Computed values

According to r2SCAN+rVV10, a free-standing (112) film of 8 cation layers cut from tetragonal (P42/nmc) Hf0.5Zr0.5O2 (indexed on a 3.6 × 3.6 × 5.2 Å cell, Hf and Zr in alternate planes, with 1 NH3 taken up on each face per 37 Å² cell) (remark: not checked against measurements; it may have no barrier to the lower form; sensitive to the arrangement of H; only metastable) has a spacing between cation layers 1 and 2 (counted from the face with the higher vacuum level) of 1.648 Å, a spacing between cation layers 2 and 3 (counted from the face with the higher vacuum level) of 1.885 Å, a spacing between cation layers 3 and 4 (counted from the face with the higher vacuum level) of 1.789 Å, a spacing between cation layers 4 and 5 (counted from the face with the higher vacuum level) of 1.844 Å, a spacing between cation layers 5 and 6 (counted from the face with the higher vacuum level) of 1.792 Å and a spacing between cation layers 6 and 7 (counted from the face with the higher vacuum level) of 1.930 Å.